First-principles data

formula; space group; system; theory; energy relative to the P-6m2 order with 33% unlike pairs [meV/atom]
Ga2TeSe; P3m1; P3m1 order with 33% unlike pairs; HSE06+D3; 0.695
In2TeSe; No. 156; P3m1 atomic arrangement with 17% mixed pairs; HSE06+D3; 0.356